Simulation summary

SiH3(NMe2) adsorbed on GaAs(100)-(2×2), ending in As dimers with one H each (coverage 0.78 per nm², intact) was studied in r²SCAN+rVV10, where its net atoms-in-molecules (Bader) charge on the adsorbate equals -0.01 e and its change in vacuum level on adsorption equals -0.29 eV.
Within rev-vdW-DF2, CH3CHCH2NCH3 adsorbed on Al/Cu-terminated θ-CuAl2(101) (remark: the surface itself rearranges) is found to have a net QTAIM charge on the adsorbate of -1.35 e, a ΔΦ_ads at an area of 1.41 nm² per adsorbate of -0.39 eV and an ω_max of the adsorbate (harmonic) of 2987 cm^-1.
atomic H adsorbed on Ru/Si-terminated CsCl-type RuSi(110) precovered with 3.1 PF3 per nm² (0.97 nm² cell) was studied in rev-vdW-DF2, where its net QTAIM charge on the adsorbate equals -0.17 e, its ΔWF on adsorption equals 0.07 eV and its ω_max of the adsorbate (harmonic) equals 1861 cm^-1.
ZrCl4 adsorbed on GaN(10-10), with one OH on each top Ga and one H on each top N (coverage 1.01 per nm², intact) was studied in r²SCAN+rVV10, where its net atoms-in-molecules (Bader) charge on the adsorbate equals -0.11 e and its change in vacuum level on adsorption equals 1.39 eV.
Within r²SCAN+rVV10, GaEt3 adsorbed on hydroxylated monoclinic HfO2(001), with 7.6 bridging OH per nm² (coverage 0.95 per nm², intact) is found to have a net atoms-in-molecules (Bader) charge on the adsorbate of -0.04 e and a change in vacuum level on adsorption of 0.07 eV.
Within rev-vdW-DF2, single Cl atom on CoAl(110) (Al/Co termination) with 3.3 preadsorbed CH3CH(CH2)CH3 per nm² (0.91 nm² cell) is found to have a net QTAIM charge on the adsorbate of -0.69 e, a ΔWF on adsorption of 0.04 eV and an ω_max of the adsorbate (harmonic) of 214 cm^-1.
Within rev-vdW-DF2, Ir(Me-amd) adsorbed on Si-terminated IrSi(011) (axes b < a < c) precovered with 15.3 Si per nm² (1.57 nm² cell, Me-amd: N,N'-dimethylacetamidinate) (remark: the surface itself rearranges; the layer rearranges into a higher form than its reference, and a lower one may exist; the layer is metastable) is found to have a net QTAIM charge on the adsorbate of -2.04 e, a ΔWF on adsorption of -1.05 eV and an ω_max of the adsorbate (harmonic) of 3077 cm^-1.
Within r²SCAN+rVV10, CoCp(CO)2 adsorbed on bare rutile TiO2(110) (coverage 0.87 per nm², intact) is found to have a net atoms-in-molecules (Bader) charge on the adsorbate of 0.06 e and a change in vacuum level on adsorption of -0.96 eV.
Si3H8 on Co/Si-terminated CoSi(100) with preadsorbed acac (2.6 nm⁻²) (1.56 nm² cell, acac: acetylacetonate) was studied in rev-vdW-DF2 (remark: an adsorbate has partly split; it may split as it lands), where its net QTAIM charge on the adsorbate equals -0.17 e, its ΔWF on adsorption equals -0.45 eV and its ω_max of the adsorbate (harmonic) equals 2153 cm^-1.
SiH2Cl2 adsorbed on Si-terminated NiSi2(111) with 15.6 × 10¹⁴ atoms/cm² of predeposited Si (1.15 nm² cell) was studied in rev-vdW-DF2, where its net QTAIM charge on the adsorbate equals -0.05 e, its ΔWF on adsorption equals -0.18 eV and its ω_max of the adsorbate (harmonic) equals 2211 cm^-1.
Within rev-vdW-DF2, CH3* on (CH3)3CN-precovered Mo(110), 2.9 (CH3)3CN nm⁻² (1.75 nm² cell) is found to have a net QTAIM charge on the adsorbate of -0.53 e, a ΔWF on adsorption of -0.06 eV and an ω_max of the adsorbate (harmonic) of 2827 cm^-1.
Within rev-vdW-DF2, RuCp adsorbed on Al/Ru-terminated RuAl(110) is found to have a net QTAIM charge on the adsorbate of -0.38 e, a ΔΦ_ads at an area of 1.01 nm² per adsorbate of -0.70 eV and an ω_max of the adsorbate (harmonic) of 3159 cm^-1.
Within r²SCAN+rVV10, acetylacetone (enol) adsorbed on bare tetragonal SrTiO3(001), SrO-ended (coverage 0.83 per nm², intact) (remark: the real surface's reconstruction is left out; at best metastable, as a reacted form is lower in r2SCAN+rVV10; a bond of the surface opens) is found to have a net atoms-in-molecules (Bader) charge on the adsorbate of -0.38 e and a change in vacuum level on adsorption of 1.00 eV.
Within rev-vdW-DF2, Al(C2H5)(pentane-2,4-dionate) adsorbed on Al-terminated NiAl(100) (acac: acetylacetonate) is found to have a net QTAIM charge on the adsorbate of -2.39 e, a ΔΦ_ads at an area of 1.49 nm² per adsorbate of -0.26 eV and an ω_max of the adsorbate (harmonic) of 3030 cm^-1.
Within rev-vdW-DF2, cyclo[C(CH3)(Si)CHCHCHCH] adsorbed on Sc/Si-terminated ScSi(010) (axes c < a < b) (remark: some starts fell apart, so it may be short-lived) is found to have a net QTAIM charge on the adsorbate of -0.97 e, a ΔΦ_ads at an area of 1.16 nm² per adsorbate of 0.14 eV and an ω_max of the adsorbate (harmonic) of 3112 cm^-1.
Within rev-vdW-DF2, Al(CH3)Cl/D0_23-ZrAl3(110) (Al-terminated) is found to have a net QTAIM charge on the adsorbate of -0.57 e, a ΔΦ_ads at an area of 1.47 nm² per adsorbate of 0.11 eV and an ω_max of the adsorbate (harmonic) of 3006 cm^-1.
Al(N(CH3)2)(Me-amd) adsorbed on Al/Cu-terminated η2-CuAl(001) (axes b < c < a) (Me-amd: N,N'-dimethylacetamidinate) was studied in rev-vdW-DF2, where its net QTAIM charge on the adsorbate equals -0.99 e, its ΔΦ_ads at an area of 1.48 nm² per adsorbate equals -0.41 eV and its ω_max of the adsorbate (harmonic) equals 3008 cm^-1.
Within rev-vdW-DF2, CH3CH2C adsorbed on Ir(100) is found to have a net QTAIM charge on the adsorbate of -0.32 e, a ΔΦ_ads at an area of 1.19 nm² per adsorbate of -0.43 eV and an ω_max of the adsorbate (harmonic) of 3016 cm^-1.
chd adsorbed on Rh(111) precovered with 6.0 Cl per nm² (1.01 nm² cell, chd: 1,3-cyclohexadiene) was studied in rev-vdW-DF2, where its net QTAIM charge on the adsorbate equals 0.02 e, its ΔWF on adsorption equals -0.36 eV and its ω_max of the adsorbate (harmonic) equals 3064 cm^-1.
SiH2Cl2 on Ge(111) terminated by one Cl atom per surface Ge atom (coverage 0.80 per nm², intact) was studied in r²SCAN+rVV10, where its net atoms-in-molecules (Bader) charge on the adsorbate equals 0.01 e and its change in vacuum level on adsorption equals -0.11 eV.
Within rev-vdW-DF2, cyclo[CCHCHCHCH] adsorbed on Si/Ti-terminated Ti5Si3(0001) (remark: the program warned about an electronic state) is found to have a net QTAIM charge on the adsorbate of -1.20 e, a ΔΦ_ads at an area of 1.44 nm² per adsorbate of -0.37 eV and an ω_max of the adsorbate (harmonic) of 3147 cm^-1.
Within rev-vdW-DF2, a CH3C surface species on NiSi(010) with Ni and Si in the outermost layer (axis lengths b < a < c) is found to have a net QTAIM charge on the adsorbate of -1.45 e, a ΔΦ_ads at an area of 1.16 nm² per adsorbate of -0.22 eV and an ω_max of the adsorbate (harmonic) of 2982 cm^-1.
Within rev-vdW-DF2, SiCl4 adsorbed on Cl-precovered (9.1 nm⁻²) Si-terminated NbSi2(10-12) (1.53 nm² cell) (remark: the surface itself rearranges; the layer rearranges into a lower form than its reference; the layer has a lower arrangement that the search missed; the search may have missed a lower arrangement of the layer; may include a further rebuilding of the surface) is found to have a net QTAIM charge on the adsorbate of 0.01 e, a ΔWF on adsorption of -0.03 eV and an ω_max of the adsorbate (harmonic) of 593 cm^-1.
H2Se adsorbed on bare C54-TiSi2(001) (coverage 0.64 per nm², intact) was studied in r²SCAN+rVV10 (remark: the thin slab distorts; the surface is metastable, as it has a lower form; at best metastable, as a reacted form is lower in r2SCAN+rVV10), where its net atoms-in-molecules (Bader) charge on the adsorbate equals -0.01 e and its adsorbate-induced work-function shift, Δφ equals -0.27 eV.
Within r²SCAN+rVV10, Si2H6 bound to hydroxylated bixbyite-phase In2O3(111), areal density of bridging OH 3.4/nm² (coverage 0.56 per nm², intact) (remark: at best metastable, as a reacted form is lower in r2SCAN+rVV10; a bond of the surface opens; some Bader basins are ill defined) is found to have a net atoms-in-molecules (Bader) charge on the adsorbate of 0.18 e.
SiMe3(NMe2) adsorbed on AlN(0001), with OH on three in four of the top Al atoms and H2O on the rest (coverage 1.00 per nm², intact) was studied in r²SCAN+rVV10 (remark: the slab has an unscreened polarization field; the surface is metastable, as it has a lower form), where its net atoms-in-molecules (Bader) charge on the adsorbate equals 0.03 e and its change in vacuum level on adsorption equals -0.33 eV.
Zr(NMe2)4 adsorbed on a free monolayer of h-BN (coverage 0.74 per nm², intact) was studied in r²SCAN+rVV10, where its net atoms-in-molecules (Bader) charge on the adsorbate equals 0.01 e and its change in vacuum level on adsorption equals 0.00 eV.
pyridine adsorbed on bare Si(111), with adatoms and rest atoms (2×2) (coverage 0.65 per nm², intact) was studied in r²SCAN+rVV10 (remark: some Bader basins are ill defined), where its net atoms-in-molecules (Bader) charge on the adsorbate equals -1.21 e.
cyclo[C(O)CCHCH2CHCCH2CH2] adsorbed on Pt(111) was studied in rev-vdW-DF2, where its net QTAIM charge on the adsorbate equals -0.24 e, its ΔΦ_ads at an area of 1.29 nm² per adsorbate equals -1.19 eV and its ω_max of the adsorbate (harmonic) equals 3039 cm^-1.
Within r²SCAN+rVV10, Hf(MeCp)2Me(OMe) adsorbed on bare β-Mo2N(001) (coverage 0.69 per nm², intact) (remark: partly dissociated, with a bond stretched by over 18%; the surface is metastable, as it has a lower form) is found to have a net atoms-in-molecules (Bader) charge on the adsorbate of -1.17 e and an adsorbate-induced work-function shift, Δφ of -0.57 eV.
Within r²SCAN+rVV10, aniline adsorbed on a free monolayer of MoSe2 (coverage 0.66 per nm², intact) is found to have a net atoms-in-molecules (Bader) charge on the adsorbate of 0.03 e and a change in vacuum level on adsorption of 0.04 eV.
Within rev-vdW-DF2, SiCl3 adsorbed on Ni-terminated δ-Ni2Si(100) (axes b < a < c) precovered with 13.4 Si per nm² (1.05 nm² cell) (remark: the surface itself rearranges) is found to have a net QTAIM charge on the adsorbate of -0.28 e, a ΔWF on adsorption of 0.12 eV and an ω_max of the adsorbate (harmonic) of 541 cm^-1.